DFT results

Within MN12-L, copper-site rhenium (Re_Cu) in TiCu2Al (Fm-3m) (25% Re) is found to have a density of states within about 0.4 eV of the Fermi energy of 0.491 states/eV per atom.
Within HSE, neutral interstitial oxygen (O_i) in Ti2TaW2N5 (P3m1) (40-atom cell) is found to have a density of states within about 0.4 eV of the Fermi energy of 0.286 states/eV per atom.
La2PtPdP2 (P-6m2) was studied in MGGAC, where its density of states within about 0.4 eV of the Fermi energy equals 0.373 states/eV per atom.
Au3Ag3In2 (Pmmm) was studied in r²SCAN, where its density of states within about 0.4 eV of the Fermi energy equals 0.270 states/eV per atom.